Formula, Symmetry, Case, Method, Remark, Result
full-Heusler GeLiPd2, -, -, r2SCAN+rVV10, -, density of states within about 0.2 eV of the Fermi level 0.424 states/eV per atom; mean Fermi velocity 7.609 10⁵ m/s
orthorhombic titanium monoselenide (TiSe), Pnma, -, PBE, -, density of states within about 0.2 eV of the Fermi level 0.544 states/eV per atom
face-centered cubic palladium, -, "(001) surface plane, 17.7 Å film", PBEsol, -, density of states within about 0.2 eV of the Fermi level 2.232 states/eV per atom
tetragonal GeSbTi, P4/nmm, "(100) surface plane, 5.5 Å film", PBEsol, -, density of states within about 0.2 eV of the Fermi level 0.913 states/eV per atom
orthorhombic CGeSi2, Pmn2_1, -, PBE, -, density of states within about 0.2 eV of the Fermi level 0.177 states/eV per atom
tetragonal Pb2Rh, I4/mcm, "(101) surface plane, 8.9 Å film", PBE, -, density of states within about 0.2 eV of the Fermi level 0.614 states/eV per atom
Sc2Pt3Si2, -, "(010) film, about 13 Å thick", PBEsol, -, density of states within about 0.2 eV of the Fermi level 0.412 states/eV per atom
B2 NiMn, Pm-3m, "(110) surface, 12.2 Å film", PBEsol, -, density of states within about 0.2 eV of the Fermi level 0.658 states/eV per atom; spin polarisation near the Fermi level -28.88 %; largest spin moment on one atom 3.570 μB
monoclinic Ni4TiW, C2/m, "(100) surface plane, 7.7 Å film", revPBE, -, density of states within about 0.2 eV of the Fermi level 1.081 states/eV per atom
zirconium (Zr), -, "(10-11)-oriented film, about 10 Å thick, with Y for the outermost Zr", PBE, -, density of states within about 0.2 eV of the Fermi level 1.341 states/eV per atom
monoclinic S4SnV, C2/m, -, LDA, -, density of states within about 0.2 eV of the Fermi level 0.513 states/eV per atom; spin polarisation near the Fermi level 23.17 %; largest spin moment on one atom 0.404 μB
trigonal AgAlCo, P3m1, "(11-20) surface plane, 7.0 Å film", PBEsol, -, density of states within about 0.2 eV of the Fermi level 0.808 states/eV per atom; spin polarisation near the Fermi level -36.51 %; largest spin moment on one atom 1.566 μB
hexagonal HfNi2Sb, P6_3/mmc, -, PBEsol, -, density of states within about 0.2 eV of the Fermi level 0.692 states/eV per atom
hexagonal IrMn3, P6_3/mmc, "(0001) surface plane, 8.0 Å film", PBE, doubtful, density of states within about 0.2 eV of the Fermi level 1.226 states/eV per atom
Heusler FeRu2Sn, -, "(110) surface plane, 4.3 Å film", PBEsol, -, density of states within about 0.2 eV of the Fermi level 1.432 states/eV per atom; spin polarisation near the Fermi level 19.46 %; largest spin moment on one atom 2.529 μB
diiridium phosphide (Ir2P), -, "(111)-oriented film, about 10 Å thick, with Co for the outermost Ir", PW91, -, density of states within about 0.2 eV of the Fermi level 0.850 states/eV per atom; spin polarisation near the Fermi level -61.53 %; largest spin moment on one atom 1.120 μB